DFT results

the reaction of SiH2Cl2 with H2O2 to form SiHCl2OOH and H2 in the gas phase was studied in transition-state theory with Eckart tunneling on ωB97M-V//ωB97X-D3(BJ) (remark: this method missed its lab check on rates), where its log10 of the rate constant in cm³ molecule⁻¹ s⁻¹ (100 °C, high-pressure limit) equals -32.3, its log10 of the rate constant in cm³ molecule⁻¹ s⁻¹ (200 °C, high-pressure limit) equals -28.6, its log10 of the rate constant in cm³ molecule⁻¹ s⁻¹ (300 °C, high-pressure limit) equals -26.1 and its log10 of the rate constant in cm³ molecule⁻¹ s⁻¹ (400 °C, high-pressure limit) equals -24.3.

The reaction OctSH → C8H17S* + H* (by S-H scission, on the surface's metal atoms; OctSH = 1-octanethiol) on bare (100) face of TiN (1.78 nm² cell) was studied in optB88-vdW//r2SCAN+rVV10 (remark: r2SCAN+rVV10 missed its lab check on barriers; a structure isn't fully relaxed; crowded by its periodic images), where its activation barrier (from the adsorbed state) equals 0.69 eV and its transition-state energy (relative to the separated reactants) equals -0.87 eV.

Within HSE06 on r2SCAN geometries, an O atom (bonded to 1 In and 2 Ga; 1.77 Å from the defect) at interstitial H (charge +1; as a hydroxyl; nearest metals Zn at 2.3 Å, Ga at 2.4 Å, In at 2.5 Å, In at 2.8 Å and Zn at 3.0 Å) in amorphous phase of InGaZnO4 (3 K/ps quench) (remark: such values missed their lab check; a learned potential made the glass; includes a lasting rearrangement of the glass) is found to have a quadrupole coupling C_Q of ¹⁷O of 5.01 MHz.

CH3NHCH2CH adsorbed on the Ni/Si termination of NiSi(111) was studied in r2SCAN+rVV10//rev-vdW-DF2 (remark: the same calculation in rev-vdW-DF2 missed its lab check), where its formation energy (against CH4(g), NH3(g) and H2(g)) equals 1.43 eV.